the gas-phase protolysis MoHF5 + H2 → MoH2F4 + HF by ωB97X-D3(BJ) → reacting Mo-F bond length in reactant 1 1.83 Å, Mayer bond order of the first reactant's reacting molybdenum–fluorine bond 0.94, atomic charge of Mo in the first reactant from Hirshfeld population analysis 1.06 e, hydrogen-hydrogen internuclear separation in the reacting bond of the second reactant 0.76 Å, Mayer bond order of the reacting H–H bond in the second reactant 1.00
initial complex formed between MoF5 and H2O2 in the gas phase before protolytic cleavage to Mo(OOH)F4 and HF, multiplicity: doublet by ωB97X-D3(BJ) → molybdenum–fluorine distance for the bond that the reaction cleaves 1.91 Å, Mayer bond order (MBO) of the Mo–F bond cleaved during the reaction 0.78, hydrogen–oxygen distance for the bond that the reaction cleaves 0.98 Å, Mayer bond order (MBO) of the H–O bond cleaved during the reaction 0.93, distance between the Mo and O atoms that become bonded in the reaction 2.26 Å, bond order (Mayer) of the Mo–O bond formed on going from reactants to products 0.40
the transition state of the gas-phase ligand exchange MoOF4 + TiCl4 → MoOClF3 + TiCl3F, singlet path by ωB97X-D3(BJ) → r(Mo–F) for the bond being broken 1.93 Å, Mayer bond order (MBO) of the Mo–F bond being broken 0.56, r(Ti–Cl) for the bond being broken 2.23 Å, Mayer bond order (MBO) of the Ti–Cl bond being broken 0.95, length of the forming Mo–Cl bond 3.13 Å, Mayer bond order of the incipient Mo···Cl bond 0.22